Calculated properties

DFT (PBE) predicts that LaLuS3 (P21/m) has a min. optical phonon freq. at Γ (imag. as negative) of 53.02 cm⁻¹.
DFT (PBEsol) predicts that AuZnH2 (P4/mmm) has a min. optical phonon freq. at Γ (imag. as negative) of -617.9 cm⁻¹.
DFT (PBEsol) predicts that MgHgSe2 (R3m) has a min. optical phonon freq. at Γ (imag. as negative) of 31.51 cm⁻¹.
MACE-MPA-0+D3(BJ) (machine-learned potential) gives SiSe2 (I-42d) a min. optical phonon freq. at Γ (imag. as negative) of 66.55 cm⁻¹.
rev-vdW-DF2 predicts that 2H-WSe2 (P63/mmc) (-2.25% biaxial strain in the (0001) plane, other dimensions held) has a min. optical phonon freq. at Γ (imag. as negative) of 16.63 cm⁻¹.
WC predicts that AlSn (P63/mmc) (on the lattice of GaSn) has a min. optical phonon freq. at Γ (imag. as negative) of 90.87 cm⁻¹.
non-SCC DFTB (tight binding) predicts that alpha-quartz SiO2 (P3121) has a min. optical phonon freq. at Γ (imag. as negative) of 110.8 cm⁻¹.
MACE-MPA-0 (machine-learned potential) gives TiCo6Ge3Si3 (P3m1) a min. optical phonon freq. at Γ (imag. as negative) of -69.32 cm⁻¹.
MACE-MPA-0+D3(BJ) (machine-learned potential) predicts that HfPtS4 (P2/m) (-4.5% uniaxial strain along [001]) has a min. optical phonon freq. at Γ (imag. as negative) of 43.66 cm⁻¹.
DFT (LDA) predicts that RbTaO3 (Amm2) has a min. optical phonon freq. at Γ (imag. as negative) of 42.08 cm⁻¹.
DFT (LDA) predicts that WMo2 (P-3m1) has a min. optical phonon freq. at Γ (imag. as negative) of 178.2 cm⁻¹.
DFT (LDA) predicts that GaBP2 (P-6m2) has a min. optical phonon freq. at Γ (imag. as negative) of -220.3 cm⁻¹.
MACE-MPA-0 (machine-learned potential) predicts that GePdO2 (P4/mmm) has a min. optical phonon freq. at Γ (imag. as negative) of -364.3 cm⁻¹.
MACE-MPA-0 (machine-learned potential) predicts that PbTiO3 (R3m) has a min. optical phonon freq. at Γ (imag. as negative) of 60.29 cm⁻¹.
DFT (PBEsol) gives Na2PtCl6 (Fm-3m) a min. optical phonon freq. at Γ (imag. as negative) of -81.12 cm⁻¹, a one-third of the trace of the high-frequency dielectric tensor of 3.620, a mean long-wavelength refractive index of 1.903 and a double refraction (n_e − n_o) of 0.000.
DFT (PBE) gives TiO2 (P3221) (+0.8% biaxial strain in the (0001) plane) a min. optical phonon freq. at Γ (imag. as negative) of 34.59 cm⁻¹.